{"compound": "NiSiP", "space_group": "P21/c", "system": "NM calculation", "method": "r2SCAN", "atomic volume [Å3/atom]": 13.4}
{"compound": "Y12O11(O2)7", "space_group": "P1", "method": "HSE06", "calculated bandgap [eV]": 4.35}
{"compound": "Tl3InO6", "space_group": "R3", "method": "HSE06", "calculated bandgap [eV]": 0.65}
{"compound": "BaSrScWO5N", "space_group": "Imm2", "method": "TASK", "calculated bandgap [eV]": 2.90}
{"compound": "GaHfO3(0001) surface", "space_group": "P-31m", "method": "r2SCAN", "surface energy γ [J m⁻²]": 1.19}
{"compound": "EuBr2", "space_group": "Pa-3", "system": "(201) surface", "method": "r2SCAN+rVV10", "surface energy γ [J m⁻²]": 0.36}
{"compound": "Mn2FeH6", "space_group": "Fm-3m", "method": "r2SCAN", "modulus of rigidity [GPa]": 59, "elastic modulus (E) [GPa]": 145}
{"compound": "ZnIn10Al8SiP20", "space_group": "P1", "method": "r2SCAN+rVV10", "E_hull (compound itself excluded from the hull) [meV/atom]": 12}
{"compound": "LuRhO3", "space_group": "Pnma", "system": "(100) surface", "method": "r2SCAN", "surface energy γ [J m⁻²]": 1.87}
{"compound": "ordered CdGeAs0.5P1.5", "space_group": "C2", "method": "r2SCAN", "heat of formation [eV per atom]": -0.16}
{"compound": "AsTe2", "space_group": "C2", "method": "r2SCAN+D4", "calculated E_g^dir [eV]": 0.94}
{"compound": "GeAs2Te4", "space_group": "Pmn21", "method": "rev-vdW-DF2", "atomic volume [Å3/atom]": 28.2}
{"compound": "Al2VTe4", "space_group": "Cmmm", "method": "r2SCAN+rVV10", "maximum local magnetic moment [μB]": 2.54, "μ_0M_s [T]": 0.00, "E(lowest non-FM order) − E(FM) [meV per magnetic atom]": -20}
{"compound": "Sr11EuBi12Cu12S36(111) surface", "space_group": "Pm", "method": "r2SCAN", "remark": "perhaps lowered by a distortion", "surface energy γ [J m⁻²]": 0.48}
{"compound": "Ag15CuCd8Ge8Se32(01-1) surface", "space_group": "P1", "method": "r2SCAN", "surface energy γ [J m⁻²]": 0.33}
{"compound": "Ba4Cd4Ge19(100) surface", "space_group": "I-43m", "method": "r2SCAN", "surface energy γ [J m⁻²]": 0.65}
{"compound": "Sc5Te4Se4", "space_group": "P-1", "method": "r2SCAN+rVV10", "modulus of rigidity [GPa]": 21, "elastic modulus (E) [GPa]": 54}
{"compound": "Cs5B2C4", "space_group": "C2221", "method": "r2SCAN+rVV10", "heat of formation [eV per atom]": 0.03}
{"compound": "Fe2TeO6", "space_group": "P42/mnm", "method": "HSE06", "calculated bandgap [eV]": 3.31}
{"compound": "Mg4Sc5In3S16", "space_group": "P2", "method": "HSE06", "calculated bandgap [eV]": 2.94}
{"compound": "ordered Li3Sr0.5Ca1.5PN4", "space_group": "P21/c", "method": "HSEsol", "atomic volume [Å3/atom]": 11.9}
{"compound": "In2TeSe4", "space_group": "I4/m", "method": "r2SCAN+rVV10", "calculated E_g^dir [eV]": 1.85}
{"compound": "BaPrAlTiO6", "space_group": "P4mm", "method": "HSE06", "remark": "4f levels left out", "calculated bandgap [eV]": 3.17}
{"compound": "CrBe31C16", "space_group": "I-43m", "method": "r2SCAN", "calculated density [g cm⁻³]": 2.60, "E_hull (compound itself excluded from the hull) [meV/atom]": 75, "atomization energy per atom [eV per atom]": 5.26, "electronic density of states at the Fermi level N(E_F) [per eV per atom]": 0.14}